Simulation summary

DFT-HSE06 gives W on Pb's site in Pb2ZrTiO6 (R3m) (site 3a at 0 0 0.5) a ZPL (h⁺ capture at q = +3) of 2.34 eV, a lattice relaxation energy for hole capture by the +3 charge state of 1.03 eV, an average phonon energy ⟨ħω⟩ for hole trapping at a defect of charge +3 of 72 meV, a lower-bound estimate of the Huang–Rhys parameter S for hole trapping in charge state +3 of 14.2, a classical barrier for nonradiative hole capture in charge state +3 of 0.42 eV and a luminescence band maximum for radiative capture of a hole by the defect with charge +3 of 1.31 eV.
DFT-r2SCAN gives the (10-10) surface of ErZnAl (P63/mmc) (ending in ZnAl over 2 Er) a work function Φ of 4.74 eV.
DFT-r2SCAN gives a (110) slab of Ce₃Tl₅ (Cmcm) (terminated by half a layer of Tl, with Ce beneath) a site-projected magnetic moment of the outermost Ce atoms of 1.21 μB.
DFT-r2SCAN gives a dilute Ir impurity in ErCd₃ (Cmcm) (remark: it replaces Cd) a solution energy referenced to the solute chemical potential at saturation of 0.50 eV and a solute relaxation volume of -9.1 Å³ per solute atom.
DFT-HSE06 predicts that La on Hg's site in CuHg2AlSe4 (I-4) (site 2c at 0 0.5 0.25) has a (+1/0) donor level above the valence band of 0.87 eV and a (+1/0) donor level below the conduction band of 0.00 eV.
r2SCAN+rVV10 with HSE06 band edges predicts that a native Br interstitial in Rb₂(OH)Br (P2₁/m) (optimal growth conditions for forming the defect) has a formation energy (E_F = E_g/2) of 2.66 eV.
r2SCAN with HSE06 band edges gives a Sr vacancy in SrCu₂GeS₄ (P3₂21) (optimal growth conditions for forming the defect) (remark: further charges may be stable) a defect formation energy of the -2 charge state for E_F at the valence band edge of 2.98 eV.
DFT-r2SCAN gives a neutral S vacancy in manganese disulfide (Pnnm) (S-rich chemical potentials) an unrelaxed formation energy E_f of 1.11 eV and a total magnetic moment change ΔM of 1.9 μB.
DFT-r2SCAN predicts that the (11-20) surface of KAs4O6(N3) (P6/mmm) (ending in half a plane of O over KAs4O2N3, from the bulk band edges) has an electron affinity of 1.67 eV.
r2SCAN with HSE06 band edges gives interstitial O in Ca4LaO(BO3)3 (Cm) (in the growth that favours it most) a defect formation energy of the +1 charge state for E_F at the valence band edge of 1.26 eV, a defect formation energy of the 0 charge state for E_F at the valence band edge of 1.90 eV, a defect formation energy of the -1 charge state for E_F at the valence band edge of 4.76 eV and a defect formation energy of the -2 charge state for E_F at the valence band edge of 6.62 eV.
DFT-HSE06 gives a Sb substitutional on Si in hexagonal tungsten disilicide a (+1/0) donor level above the valence band of 0.44 eV and a (+1/0) donor level below the conduction band of 0.00 eV.
DFT-r2SCAN predicts that O-vacancy-assisted migration of O-site S in α-quartz silica (q=+2) (remark: r2SCAN's barrier changed by +0.54 eV from the smaller supercell to the larger, so it may not be converged in the cell's size; The r2SCAN search in 72 sites also met a path whose top is at only about 2.7 eV; The lowest form's or the saddle's largest moves, in the smaller cell and then in HSE06, add up to over 0.8 Å, so HSE06's value is less sure) has a migration barrier for 3D percolation of 3.58 eV and an energy of the highest saddle point for an impurity jump of 3.58 eV.